Computed values

| compound | symmetry | system | method | remark | result |
|---|---|---|---|---|---|
| (10-10) Pd2NiSb6 surface | P-31m | 11.4 Å film | HSE06 hybrid DFT | - | calculated band-gap energy 0.00 eV |
| (010) CoTi2S4 surface | C2/m | 8.3 Å film | DFT (PBEsol) | doubtful | ⟨dNN⟩ 2.253 angstrom; distance between the top and bottom atomic planes of the slab 7.057 angstrom; smallest interatomic separation 2.122 angstrom |
| Sc4ZrTaCo6 | I4/mmm | - | optPBE-vdW | - | ΔEf -0.37 eV/atom |
| V5Cr | P6_3/mmc | - | SevenNet-0 (machine-learned potential) | - | G_VRH 32.56 GPa; Hill-averaged Young's modulus 92.84 GPa; elastic constant C11 285.7 GPa; elastic constant C12 167.3 GPa; elastic constant C13 182.7 GPa; elastic constant C33 244.9 GPa |
| Ga4Al2AsSb5 | P1 | In substituting for Ga (site 2 of 4), 1 in 12 | r²SCAN+SOC | - | calculated energy separation between the highest filled and lowest empty states 0.172 eV |
| AsSe2 | - | neutral As vacancy defect (Vac_As) in a sheet, 30-atom cell | HISS | doubtful: the k-mesh, or the interpolation on it, may be too coarse | calculated largest Eg near the Fermi energy 1.398 eV; net magnetic moment of the simulation cell (spin only) 1 μB; largest local magnetic moment (spin contribution) 0.227 μB |
| Si5C | P-4m2 | substitutional S impurity at the C site (S_C), 1 in 8 | HSE06 hybrid DFT | - | density of states within about 0.4 eV of the Fermi energy 0.106 states/eV per atom |
| NaCa2TlI6 | Amm2 | Te substituting for I (site 1 of 4), 1 in 18 | HSE03 | - | calculated largest Eg near the Fermi energy 2.714 eV; calculated energy separation between the highest filled and lowest empty states 0.863 eV; net magnetic moment of the simulation cell (spin only) 1 μB; largest local magnetic moment (spin contribution) 0.453 μB |
| (010) Pt5Ag surface | Cmmm | 11.8 Å film | HSE06 hybrid DFT | - | density of states within about 0.2 eV of the Fermi energy 0.681 states/eV per atom |
| Ca2Rh3PtSn4 | P-4m2 | neutral Ca vacancy defect (Vac_Ca), 30-atom cell | DFT (PBEsol) | - | density of states within about 0.4 eV of the Fermi energy 0.520 states/eV per atom |
| ZnAs2F12 | P-1 | substitutional O impurity at the F site (O_F) (site 6 of 6), 1 in 36 | SevenNet-l3i5+D3(BJ) (machine-learned potential) | - | substitution energy 3.43 eV |
| rock-salt zirconium mononitride | - | substitutional Ru impurity at the Zr site (Ru_Zr), 6.25% Ru | r2SCAN meta-GGA | - | lattice constant a 4.570 angstrom; ⟨dNN⟩ (dopant site, 6-fold coordination) 2.268 angstrom; change in average atomic volume -1.054 % |
| TiAuTl | F-43m | - | PET-OMat-S+D3(BJ) (machine-learned potential) | - | aggregate compressional wave velocity VP 3.621 km s⁻¹; polycrystalline transverse sound velocity 1.756 km s⁻¹; Debye characteristic temperature from elastic data 212.5 K |
| Mg5Pt6In | Immm | (001) surface, 18.8 Å film | r2SCAN meta-GGA | - | surface formation energy 1.63 J/m2 |
| YSc3Al2N6 | Cm | - | HSE06 hybrid DFT | - | calculated largest Eg near the Fermi energy 1.520 eV; calculated energy separation between the highest filled and lowest empty states 1.520 eV |
| HfTi3As2P2 | P3m1 | - | DFT (PBEsol) | - | calculated band-gap energy 0.00 eV |